Computed values

formula  symmetry  theory  remark  electron effective mass [electron masses]
Al5P3As2  Imm2  DFT (LDA)  doubtful  0.33
Cs$_2$NaAlBr$_6$  Fm-3m, no. 225  TM  -  0.36
SrInCuS$_3$  Cmcm, no. 63  DFT-PBEsol  -  0.19
B$_2$Se$_2$ClF  Amm2, no. 38  r²SCAN+D3(BJ)  doubtful  0.64
CsNaY$_2$Se$_4$  P-6m2, no. 187  hybrid DFT (HSE06)  -  0.49
MgCdSi$_2$Sb$_4$  I-4, no. 82  DFT (r2SCAN)  doubtful  0.19
Li$_2$CaOSe  P4/mmm, no. 123  DFT-PBEsol  -  0.38
Cd$_4$Mg$_2$Se$_5$Te  Cm, no. 8  DFT-PBEsol  -  0.10
LiNbSeO$_6$  R3, no. 146  DFT (r2SCAN)  -  0.71
KNaZn$_2$As$_2$  P-3m1, no. 164  hybrid DFT (HSE06)  -  0.11
W4Se5STe2  P1  r²SCAN+D3(BJ)  -  0.52
MgZn$_3$STe$_3$  Pmm2, no. 25  SCAN  -  0.15
SnSi6C7  R3m  GFN1-xTB (tight binding)  -  0.75
VZnBr$_4$  C2/m, no. 12  HSE06+D3(BJ)  not the ground state  0.56
K$_2$ScInCl$_6$  R-3, no. 148  DFT-PBEsol  doubtful  1.29
P$_2$Se  P2$_1$/m, no. 11  BEEF-vdW  doubtful: the gap is so narrow that the bands may be inverted  0.30